Calculated properties

low-density amorphous InGaZnO4 (5.53 g/cm³), O atom (bonded to 3 Ga; 3.29 Å from the defect) at an O vacancy holding one H (charge +1; as H on metal; the missing O was bonded to 1 Ga and 2 Zn; nearest metals Zn at 2.1 Å, Ga at 2.2 Å, Zn at 2.5 Å, Zn at 3.3 Å and Ga at 3.8 Å) by HSE06 on r²SCAN geometries (remark: such values missed their lab check; a learned potential made the glass; includes a lasting rearrangement of the glass) → NQCC C_Q for ¹⁷O 4.45 MHz